Relaxed structures from a DFT study of Ni on Si's site at the Si core of the Frank partial of vacancy type in SiC (P63mc)

They can include metastable forms and reference structures, such as a clean host or a free molecule. Learned potentials proposed many of the starting structures, and made any amorphous part.

The defect in the dipole's cell (C360NiSi359, net moment 2 μB), relaxed in r2SCAN:
720
Lattice="15.9459 -19.0004 0.0069 16.0182 19.0004 0.1043 0 0 12.3107" pbc="T T T"
Si 21.261 -10.892 0.047
C 14.187 -6.484 0.045
C 21.242 -9.002 0.061
Si 19.448 -8.438 0.051
Si 24.796 -8.043 0.066
C 19.471 -6.552 0.079
Si 15.972 -5.934 0.07
Si 21.228 -5.87 0.081
C 16.027 -4.055 0.104
C 21.25 -4.003 0.099
C 10.709 -3.705 0.067
Si 17.792 -3.44 0.115
Si 12.549 -3.333 0.104
C 8.989 2.864 0.12
Si 21.25 3.991 0.148
C 10.689 5.604 0.117
Si 7.117 5.744 0.067
C 16.011 5.931 0.124
C 21.277 5.853 0.106
Si 12.458 6.374 0.12
Si 17.771 6.572 0.116
C 7.126 7.652 0.065
C 12.468 8.253 0.098
C 17.769 8.464 0.091
Si 10.659 8.68 0.088
Si 15.992 9.078 0.091
C 10.661 10.561 0.067
C 17.874 -1.565 0.154
C 12.692 -1.509 0.188
Si 10.981 -0.869 0.237
Si 16.134 -0.935 0.164
Si 21.358 -0.914 0.154
C 16.127 0.931 0.196
Si 14.391 1.551 0.209
Si 19.54 1.551 0.225
C 14.295 3.41 0.164
C 19.494 3.423 0.158
Si 10.734 3.745 0.155
Si 16.033 4.057 0.155
C 11.043 0.919 0.296
C 21.277 0.916 0.307
Si 9.223 1.024 0.399
Si 6.354 0.23 1.222
C 4.491 -0.358 1.343
C 25.257 0.46 1.345
C 7.998 -3.315 1.405
C 2.626 -2.902 1.442
Si 4.455 -2.306 1.416
Si 0.787 0.322 1.422
C 16.781 -16.756 1.466
C 18.619 -14.207 1.518
C 13.234 -14.036 1.496
Si 15.033 -13.488 1.507
Si 20.41 -13.53 1.547
C 15.048 -11.569 1.536
C 9.733 -11.096 1.514
Si 13.293 -10.818 1.531
C 13.272 -8.925 1.548
C 7.946 -8.384 1.498
Si 11.517 -8.143 1.533
C 6.164 -5.673 1.474
Si 7.97 -5.222 1.46
Si 24.227 -1.104 1.541
C 30.89 -0.307 1.534
Si 27.184 0.531 1.477
C 6.348 2.283 1.479
Si 2.664 2.873 1.467
C 20.411 -11.607 1.576
Si 18.611 -11.021 1.563
C 18.645 -9.153 1.61
C 23.921 -8.75 1.603
Ni 16.831 -8.464 1.556
Si 22.113 -8.309 1.603
C 16.814 -6.508 1.618
C 22.114 -6.441 1.615
C 11.519 -6.262 1.555
Si 18.599 -5.948 1.626
Si 13.339 -5.826 1.588
Si 23.862 -5.713 1.603
C 18.643 -4.066 1.648
C 13.397 -3.978 1.639
C 23.842 -3.893 1.6
Si 20.394 -3.407 1.646
Si 9.816 -3.009 1.609
Si 25.495 -2.978 1.593
C 29.108 -2.934 1.566
C 27.365 2.522 1.56
Si 29.187 3.027 1.571
Si 8.038 3.306 1.632
Si 23.879 3.802 1.576
C 8.029 5.216 1.619
C 23.934 5.648 1.587
Si 25.755 6.006 1.598
Si 9.777 6.096 1.647
Si 20.416 6.51 1.643
C 9.796 7.98 1.629
Si 7.981 8.371 1.607
C 15.123 8.423 1.635
C 20.418 8.392 1.62
Si 23.996 8.726 1.606
Si 13.329 8.941 1.632
Si 18.655 9.078 1.625
C 13.318 10.84 1.608
C 18.641 10.977 1.605
Si 11.509 11.297 1.603
Si 22.202 11.417 1.6
Si 16.857 11.633 1.603
C 11.494 13.212 1.59
C 16.84 13.556 1.582
Si 13.215 14.087 1.581
Si 18.637 14.174 1.575
Si 14.969 16.754 1.553
Si 15.183 -3.416 1.653
C 15.278 -1.551 1.7
C 20.491 -1.545 1.687
Si 13.551 -0.914 1.726
Si 18.732 -0.937 1.697
Si 16.96 1.563 1.734
C 11.68 3.321 1.706
C 16.897 3.439 1.697
C 22.094 3.361 1.691
Si 13.411 3.99 1.698
Si 18.643 4.056 1.692
C 13.372 5.841 1.664
C 18.642 5.933 1.658
Si 15.126 6.536 1.659
C 9.95 -1.179 1.805
C 13.569 0.928 1.758
C 18.697 0.928 1.754
Si 11.829 1.507 1.809
Si 22.168 1.515 1.884
C 8.764 -0.068 2.047
C 7.281 -0.558 2.611
Si 24.478 1.276 2.831
Si 7.179 -2.509 2.899
Si 3.565 0.303 2.915
C 14.04 -16.692 3.001
Si 15.873 -16.101 3.01
C 15.915 -14.175 3.042
Si 12.384 -13.294 3.039
Si 8.848 -7.846 3.037
C 8.833 -5.947 3.017
Si 5.312 -4.946 3.006
C 5.345 -3.003 2.966
C 1.716 -0.326 2.951
C 28.058 -0.27 3.038
C 3.586 2.234 2.998
Si 5.404 2.903 3.027
Si 17.716 -13.566 3.063
C 17.726 -11.652 3.097
C 12.388 -11.38 3.064
Si 15.966 -10.974 3.069
Si 21.265 -10.89 3.123
Si 10.64 -10.566 3.056
C 21.256 -9.001 3.138
C 10.603 -8.674 3.066
Si 19.467 -8.44 3.141
Si 14.19 -8.344 3.08
Si 24.797 -8.043 3.143
C 14.192 -6.476 3.13
C 24.798 -6.172 3.141
Si 10.661 -5.568 3.093
Si 26.519 -5.27 3.136
C 10.709 -3.705 3.145
Si 22.989 -3.318 3.139
C 26.491 -3.339 3.129
Si 28.156 -2.334 3.1
C 23.155 -1.421 3.112
Si 29.958 0.355 3.07
C 24.699 3.094 3.093
Si 26.544 3.327 3.109
C 5.385 4.864 3.081
C 26.603 5.25 3.132
Si 7.118 5.743 3.145
Si 23.076 6.332 3.137
C 7.128 7.651 3.144
C 23.078 8.206 3.143
C 10.662 10.561 3.144
C 21.304 10.848 3.142
C 15.974 10.982 3.147
Si 14.174 11.552 3.143
Si 19.538 11.587 3.14
C 14.146 13.493 3.123
C 19.527 13.507 3.118
Si 15.927 14.187 3.117
C 15.901 16.117 3.094
Si 17.726 16.75 3.082
C 15.948 -9.078 3.161
C 19.479 -6.553 3.157
Si 15.978 -5.918 3.157
Si 21.233 -5.869 3.157
C 16.026 -4.046 3.194
C 21.251 -4.002 3.176
Si 17.792 -3.436 3.193
Si 12.549 -3.333 3.183
C 17.874 -1.563 3.232
Si 16.133 -0.934 3.242
Si 21.358 -0.914 3.231
C 8.989 2.864 3.198
C 14.295 3.411 3.242
C 19.494 3.423 3.235
Si 10.734 3.745 3.233
Si 21.25 3.991 3.225
Si 16.033 4.057 3.232
C 10.689 5.604 3.195
C 16.011 5.931 3.202
C 21.277 5.853 3.184
Si 12.458 6.374 3.198
Si 17.771 6.572 3.194
C 12.468 8.253 3.175
C 17.769 8.464 3.168
Si 10.659 8.68 3.166
Si 21.322 8.958 3.154
Si 15.991 9.078 3.169
C 12.692 -1.508 3.267
Si 10.981 -0.869 3.314
C 16.127 0.932 3.274
Si 14.391 1.551 3.287
Si 19.54 1.552 3.302
C 11.043 0.919 3.373
C 21.277 0.916 3.384
Si 9.223 1.024 3.477
Si 6.354 0.23 4.3
C 4.491 -0.358 4.421
C 25.258 0.461 4.422
C 16.782 -16.755 4.543
Si 7.97 -5.221 4.537
C 7.998 -3.315 4.483
C 2.626 -2.902 4.52
Si 4.455 -2.306 4.494
Si 0.787 0.322 4.5
Si 2.664 2.873 4.546
C 18.619 -14.206 4.598
C 13.235 -14.034 4.573
Si 15.035 -13.488 4.583
Si 20.407 -13.523 4.626
C 15.048 -11.563 4.612
C 9.733 -11.096 4.591
Si 18.611 -11 4.643
Si 13.292 -10.818 4.605
C 13.278 -8.927 4.623
C 7.946 -8.384 4.575
Si 11.517 -8.141 4.608
C 11.519 -6.261 4.633
C 6.164 -5.673 4.552
C 29.108 -2.934 4.643
Si 24.228 -1.104 4.618
C 30.89 -0.307 4.612
Si 27.185 0.532 4.554
C 6.349 2.282 4.557
C 27.366 2.523 4.637
Si 29.188 3.027 4.649
Si 14.97 16.754 4.63
C 20.403 -11.592 4.654
C 18.606 -9.099 4.675
C 23.926 -8.75 4.682
Si 16.85 -8.441 4.668
Si 22.12 -8.307 4.68
C 16.845 -6.558 4.691
C 22.117 -6.439 4.692
Si 18.611 -5.934 4.697
Si 13.337 -5.826 4.671
Si 23.864 -5.713 4.681
C 18.647 -4.062 4.725
C 13.396 -3.978 4.719
C 23.843 -3.892 4.678
Si 15.18 -3.409 4.735
Si 20.396 -3.404 4.723
Si 9.816 -3.009 4.687
Si 25.496 -2.977 4.671
Si 8.038 3.306 4.71
Si 23.879 3.802 4.654
C 8.029 5.216 4.697
C 23.934 5.648 4.664
C 13.372 5.841 4.742
C 18.642 5.933 4.736
Si 25.755 6.006 4.675
Si 9.777 6.096 4.725
Si 15.126 6.537 4.737
Si 20.416 6.51 4.72
C 9.797 7.979 4.707
Si 7.982 8.372 4.685
C 15.123 8.423 4.712
C 20.418 8.392 4.698
Si 23.995 8.726 4.683
Si 13.329 8.941 4.709
Si 18.655 9.078 4.702
C 13.318 10.84 4.686
C 18.641 10.977 4.683
Si 11.51 11.297 4.681
Si 22.203 11.417 4.678
Si 16.857 11.633 4.681
C 11.494 13.213 4.668
C 16.84 13.556 4.66
Si 13.215 14.087 4.659
Si 18.637 14.174 4.652
C 15.277 -1.547 4.781
C 20.491 -1.543 4.764
Si 13.55 -0.912 4.804
Si 18.732 -0.936 4.774
C 13.569 0.929 4.836
C 18.697 0.929 4.832
Si 16.96 1.563 4.812
C 11.68 3.322 4.784
C 16.897 3.44 4.775
C 22.094 3.361 4.768
Si 13.411 3.99 4.776
Si 18.643 4.057 4.77
C 9.95 -1.178 4.883
Si 11.829 1.507 4.887
Si 22.168 1.515 4.962
C 8.764 -0.068 5.125
C 7.281 -0.559 5.689
Si 24.478 1.276 5.909
C 5.344 -3.003 6.043
Si 7.179 -2.509 5.977
C 1.716 -0.326 6.029
Si 3.565 0.303 5.993
C 14.04 -16.691 6.079
Si 15.873 -16.099 6.087
C 15.914 -14.172 6.12
Si 17.714 -13.558 6.139
Si 12.384 -13.295 6.117
C 12.387 -11.38 6.14
Si 10.64 -10.567 6.132
C 10.605 -8.676 6.142
Si 8.848 -7.846 6.113
C 8.832 -5.947 6.094
Si 5.312 -4.946 6.083
C 28.058 -0.269 6.116
Si 29.959 0.356 6.148
C 3.586 2.234 6.076
Si 5.404 2.905 6.104
C 17.719 -11.639 6.171
Si 15.947 -10.966 6.161
Si 21.266 -10.887 6.202
C 15.939 -9.071 6.189
C 21.256 -8.999 6.214
Si 14.184 -8.361 6.175
Si 19.479 -8.435 6.214
Si 24.799 -8.042 6.222
C 14.196 -6.484 6.205
C 19.482 -6.547 6.233
C 24.799 -6.171 6.219
Si 15.982 -5.923 6.229
Si 21.236 -5.866 6.235
Si 10.66 -5.569 6.172
Si 26.52 -5.27 6.214
C 10.708 -3.705 6.223
Si 22.991 -3.317 6.216
C 26.492 -3.339 6.207
Si 28.156 -2.334 6.177
C 23.155 -1.421 6.19
C 24.699 3.094 6.171
Si 26.544 3.327 6.187
C 5.384 4.869 6.158
C 26.603 5.25 6.21
Si 7.118 5.744 6.223
Si 23.076 6.331 6.215
C 7.128 7.652 6.222
C 23.078 8.206 6.22
C 17.769 8.464 6.246
Si 10.66 8.68 6.243
Si 21.322 8.958 6.232
Si 15.991 9.078 6.246
C 10.663 10.562 6.222
C 21.304 10.848 6.219
C 15.974 10.982 6.224
Si 14.173 11.552 6.221
Si 19.538 11.587 6.218
C 14.146 13.493 6.201
C 19.527 13.507 6.196
Si 15.927 14.188 6.195
C 15.901 16.117 6.172
Si 17.726 16.75 6.16
C 16.03 -4.054 6.265
C 21.253 -4 6.254
Si 17.794 -3.435 6.27
Si 12.547 -3.333 6.261
C 17.874 -1.563 6.309
C 12.691 -1.508 6.344
Si 16.134 -0.932 6.32
Si 21.359 -0.913 6.309
C 8.989 2.864 6.276
C 14.295 3.411 6.32
C 19.494 3.423 6.313
Si 10.734 3.745 6.311
Si 21.25 3.991 6.303
Si 16.033 4.057 6.31
C 10.689 5.604 6.273
C 16.011 5.931 6.28
C 21.277 5.853 6.261
Si 12.458 6.374 6.276
Si 17.771 6.572 6.271
C 12.468 8.253 6.253
Si 10.98 -0.869 6.392
C 16.127 0.933 6.352
Si 14.391 1.552 6.365
Si 19.541 1.552 6.38
C 11.043 0.919 6.451
C 21.277 0.917 6.462
Si 9.223 1.024 6.554
Si 6.354 0.23 7.378
C 4.491 -0.358 7.498
C 25.257 0.461 7.5
C 16.781 -16.754 7.621
C 6.164 -5.673 7.629
Si 7.969 -5.222 7.615
C 7.997 -3.316 7.56
C 2.626 -2.902 7.597
Si 4.455 -2.306 7.571
Si 0.787 0.323 7.577
Si 27.184 0.532 7.632
C 6.349 2.284 7.634
Si 2.664 2.875 7.622
C 18.618 -14.203 7.673
C 13.233 -14.037 7.651
Si 15.032 -13.488 7.663
Si 20.406 -13.521 7.703
C 15.043 -11.57 7.69
C 20.402 -11.59 7.731
C 9.733 -11.096 7.668
Si 18.609 -10.997 7.718
Si 13.287 -10.82 7.686
C 18.6 -9.097 7.741
C 13.266 -8.928 7.702
Si 16.834 -8.453 7.732
C 7.946 -8.384 7.652
Si 11.514 -8.144 7.689
C 11.519 -6.262 7.71
Si 13.339 -5.829 7.746
Si 25.496 -2.977 7.749
C 29.108 -2.934 7.721
Si 24.228 -1.104 7.696
C 30.89 -0.307 7.69
C 27.365 2.522 7.715
Si 29.187 3.027 7.727
Si 23.878 3.802 7.732
C 23.934 5.648 7.742
C 11.494 13.213 7.746
C 16.84 13.556 7.737
Si 13.215 14.087 7.736
Si 18.637 14.174 7.73
Si 14.97 16.754 7.708
C 23.925 -8.749 7.76
Si 22.12 -8.307 7.757
C 16.844 -6.565 7.762
C 22.117 -6.439 7.77
Si 18.61 -5.936 7.774
Si 23.864 -5.712 7.759
C 18.646 -4.063 7.802
C 13.397 -3.98 7.795
C 23.843 -3.892 7.756
Si 15.181 -3.414 7.808
Si 20.396 -3.404 7.801
Si 9.816 -3.009 7.765
C 20.491 -1.544 7.842
Si 8.038 3.306 7.788
C 22.094 3.361 7.846
Si 18.643 4.057 7.848
C 8.029 5.217 7.774
C 13.372 5.841 7.819
C 18.642 5.933 7.814
Si 25.755 6.006 7.753
Si 9.777 6.096 7.803
Si 15.126 6.537 7.814
Si 20.416 6.51 7.798
C 9.797 7.98 7.785
Si 7.982 8.372 7.763
C 15.123 8.423 7.79
C 20.418 8.393 7.775
Si 23.996 8.726 7.76
Si 13.329 8.941 7.787
Si 18.656 9.078 7.78
C 13.318 10.841 7.764
C 18.641 10.977 7.761
Si 11.509 11.297 7.759
Si 22.202 11.417 7.755
Si 16.857 11.633 7.759
C 15.278 -1.55 7.856
Si 13.55 -0.913 7.881
Si 18.732 -0.936 7.852
C 13.569 0.928 7.914
C 18.698 0.929 7.909
Si 16.96 1.564 7.89
C 11.68 3.321 7.862
C 16.897 3.44 7.853
Si 13.411 3.99 7.853
C 9.949 -1.178 7.96
Si 11.829 1.507 7.965
Si 22.168 1.515 8.04
C 8.764 -0.068 8.202
C 7.281 -0.559 8.766
Si 24.478 1.276 8.986
C 5.344 -3.003 9.121
Si 7.179 -2.509 9.054
C 1.716 -0.326 9.106
Si 3.565 0.304 9.07
C 14.039 -16.692 9.156
Si 15.873 -16.1 9.165
C 15.913 -14.176 9.197
Si 17.712 -13.559 9.215
Si 12.382 -13.296 9.195
C 17.717 -11.639 9.247
C 12.384 -11.382 9.22
Si 15.942 -10.97 9.237
Si 10.638 -10.566 9.211
C 15.933 -9.074 9.249
C 10.598 -8.675 9.22
Si 8.846 -7.846 9.191
C 8.831 -5.947 9.171
Si 10.659 -5.569 9.248
Si 5.312 -4.946 9.161
C 28.057 -0.27 9.194
Si 29.958 0.355 9.226
C 3.586 2.235 9.152
Si 5.404 2.906 9.181
C 24.698 3.094 9.249
C 5.383 4.869 9.235
C 15.901 16.117 9.25
Si 17.726 16.75 9.238
Si 21.264 -10.888 9.279
C 21.251 -8.999 9.289
Si 14.177 -8.364 9.251
Si 19.473 -8.436 9.285
Si 24.796 -8.043 9.299
C 14.194 -6.486 9.281
C 19.479 -6.548 9.31
C 24.798 -6.171 9.297
Si 15.98 -5.927 9.303
Si 21.233 -5.867 9.312
Si 26.519 -5.27 9.292
C 16.029 -4.056 9.34
C 21.252 -4 9.331
C 10.708 -3.705 9.3
Si 17.794 -3.437 9.347
Si 12.547 -3.333 9.337
Si 22.99 -3.318 9.294
C 26.491 -3.339 9.285
Si 28.156 -2.334 9.255
C 23.155 -1.421 9.268
Si 26.544 3.326 9.265
C 26.602 5.249 9.288
Si 7.117 5.744 9.3
C 21.277 5.853 9.339
Si 23.076 6.332 9.293
Si 17.771 6.572 9.349
C 7.127 7.652 9.299
C 23.078 8.206 9.298
C 12.468 8.253 9.331
C 17.769 8.464 9.324
Si 10.659 8.68 9.321
Si 21.322 8.958 9.31
Si 15.992 9.078 9.324
C 10.661 10.562 9.301
C 21.305 10.848 9.297
C 15.974 10.982 9.302
Si 14.174 11.552 9.298
Si 19.538 11.587 9.295
C 14.146 13.493 9.278
C 19.527 13.507 9.273
Si 15.927 14.188 9.273
C 17.874 -1.564 9.386
C 12.691 -1.508 9.421
Si 16.134 -0.933 9.397
Si 21.358 -0.914 9.387
C 16.127 0.932 9.429
Si 14.391 1.551 9.443
C 8.989 2.864 9.353
C 14.295 3.411 9.397
C 19.494 3.423 9.391
Si 10.734 3.745 9.388
Si 21.25 3.991 9.381
Si 16.033 4.057 9.388
C 10.689 5.604 9.35
C 16.011 5.931 9.357
Si 12.458 6.374 9.353
Si 10.98 -0.869 9.47
C 11.043 0.919 9.529
C 21.277 0.916 9.54
Si 19.541 1.552 9.458
Si 9.223 1.024 9.632
Si 6.354 0.23 10.455
C 7.997 -3.315 10.638
Si 4.455 -2.306 10.649
C 4.491 -0.358 10.576
C 25.257 0.46 10.578
C 16.781 -16.755 10.698
C 18.618 -14.205 10.75
C 13.232 -14.039 10.729
Si 15.03 -13.492 10.739
C 9.733 -11.096 10.747
C 7.946 -8.384 10.731
C 6.164 -5.673 10.707
Si 7.969 -5.222 10.693
C 2.626 -2.902 10.675
Si 0.787 0.322 10.655
Si 27.184 0.531 10.71
C 6.349 2.282 10.711
Si 2.663 2.874 10.699
Si 20.406 -13.522 10.78
C 15.04 -11.58 10.765
C 20.401 -11.592 10.808
Si 18.606 -11 10.795
Si 13.288 -10.82 10.763
C 18.593 -9.1 10.812
C 13.257 -8.928 10.777
C 23.92 -8.75 10.838
Si 16.826 -8.454 10.799
Si 22.112 -8.307 10.833
Si 11.511 -8.144 10.765
C 16.839 -6.567 10.836
C 22.113 -6.44 10.849
C 11.516 -6.262 10.786
Si 13.336 -5.829 10.821
Si 23.862 -5.713 10.837
C 23.842 -3.893 10.833
Si 9.816 -3.009 10.842
Si 25.495 -2.978 10.827
C 29.108 -2.934 10.799
Si 24.227 -1.105 10.774
C 30.89 -0.307 10.767
C 27.364 2.521 10.793
Si 29.186 3.025 10.805
Si 23.878 3.801 10.809
C 23.934 5.648 10.82
Si 25.755 6.006 10.831
Si 7.98 8.372 10.84
Si 23.996 8.726 10.839
C 13.318 10.841 10.842
C 18.642 10.977 10.838
Si 11.509 11.297 10.837
Si 22.203 11.417 10.833
Si 16.857 11.633 10.836
C 11.494 13.213 10.824
C 16.84 13.556 10.815
Si 13.215 14.087 10.814
Si 18.637 14.174 10.808
Si 14.969 16.754 10.786
Si 18.604 -5.938 10.852
C 18.645 -4.065 10.88
C 13.396 -3.98 10.871
Si 15.18 -3.415 10.883
Si 20.395 -3.406 10.879
C 15.277 -1.551 10.932
C 20.491 -1.545 10.919
Si 18.732 -0.937 10.93
Si 8.038 3.306 10.865
C 11.68 3.321 10.939
C 16.897 3.44 10.93
C 22.094 3.36 10.924
Si 13.411 3.99 10.931
Si 18.643 4.057 10.925
C 8.029 5.217 10.852
C 13.372 5.841 10.897
C 18.642 5.933 10.892
Si 9.777 6.096 10.88
Si 15.126 6.537 10.892
Si 20.416 6.51 10.876
C 9.796 7.98 10.862
C 15.123 8.423 10.868
C 20.418 8.393 10.853
Si 13.329 8.941 10.865
Si 18.656 9.078 10.858
C 9.95 -1.179 11.038
Si 13.55 -0.913 10.958
C 13.569 0.928 10.991
C 18.697 0.928 10.987
Si 11.829 1.507 11.042
Si 16.96 1.563 10.967
Si 22.168 1.515 11.117
C 8.764 -0.068 11.28
C 7.281 -0.558 11.844
Si 7.179 -2.509 12.132
Si 3.565 0.303 12.148
Si 24.478 1.276 12.064
C 14.039 -16.693 12.234
Si 15.872 -16.1 12.243
C 8.832 -5.947 12.25
Si 5.312 -4.946 12.239
C 5.344 -3.003 12.199
C 1.716 -0.326 12.184
C 3.586 2.234 12.23
C 15.913 -14.176 12.275
Si 17.713 -13.562 12.291
Si 12.384 -13.295 12.273
C 17.72 -11.647 12.324
C 12.387 -11.381 12.3
Si 15.949 -10.97 12.311
Si 10.64 -10.566 12.289
C 15.902 -9.1 12.266
C 10.601 -8.675 12.3
Si 14.182 -8.36 12.324
Si 8.848 -7.846 12.27
Si 10.66 -5.569 12.326
Si 28.156 -2.334 12.333
C 23.154 -1.422 12.345
C 28.057 -0.27 12.271
Si 29.958 0.355 12.303
Si 5.404 2.904 12.258
C 24.699 3.094 12.327
Si 26.544 3.327 12.342
C 5.384 4.865 12.31
C 15.901 16.117 12.327
Si 17.726 16.75 12.315
C 24.797 -6.172 12.374
Si 26.519 -5.27 12.369
Si 22.988 -3.319 12.372
C 26.491 -3.34 12.362
C 26.603 5.25 12.365
Si 23.076 6.332 12.37
C 23.078 8.206 12.376
Si 21.322 8.958 12.388
C 21.304 10.848 12.375
C 15.974 10.982 12.38
Si 14.174 11.552 12.376
Si 19.538 11.587 12.373
C 14.146 13.493 12.356
C 19.528 13.507 12.351
Si 15.927 14.187 12.35
